Computed values

Compound & Symmetry & Case & Theory & Computed E$_{g}$ [eV] & experiment \\
\hline
MgLaAlPb2 & P3m1 & - & HISS & 0.00 & - \\
wurtzite GaN & - & +1.2% strain applied along the [1$\bar{1}$00] axis & HSE06 hybrid DFT & 3.12 & unstrained GaN (P63mc): band gap = 3.3 eV (0 K, direct) \\
KAl2F7 & Cmmm & - & DFT-LDA & 6.69 & - \\
Os$_{4}$Al$_{3}$Si & P4/mmm, tetragonal & - & WC & 0.00 & - \\
SrYAuS$_{3}$ & Cmcm, orthorhombic & - & HSE06 hybrid DFT & 2.52 & - \\
alpha-MgCl$_{2}$ & R$\bar{3}$m, rhombohedral & - & r²SCAN+rVV10 & 6.38 & band gap = 9.2 eV \\
LiSrAs & P4/nmm, tetragonal & lattice fixed to that of LiSrP & DD-r²SCANH & 1.41 & - \\
ZrSnPtS$_{6}$ & P3m1, trigonal & - & r²SCAN+rVV10+SOC & 0.85 & - \\
NiFBr & P2$_{1}$/m, monoclinic & - & HSE06 hybrid DFT & 3.33 & - \\
SrSn$_{2}$ & Pnma, orthorhombic & - & GGA-PBEsol & 0.00 & - \\
RuPtCuAl & F$\bar{4}$3m, cubic & - & N12 & 0.00 & - \\
Rh$_{2}$Cl$_{2}$I$_{3}$Br & P1, triclinic & - & HSE06+D3 & 2.19 & - \\
BaPbF$_{4}$ & P4/mmm, tetragonal & - & MS1 & 4.32 & - \\
BaMg$_{2}$In$_{2}$ & I4/mmm, tetragonal & lattice fixed to that of BaMg$_{2}$Au$_{2}$ & r2SCAN meta-GGA & 0.00 & - \\
Pd$_{2}$PtAg & P4/mmm, tetragonal & - & PBEsol+SOC & 0.00 & - \\
SnPtS$_{3}$Se & Cm, monoclinic & +1% strain applied along the [001] axis & HSE06+D3(BJ) & 1.15 & - \\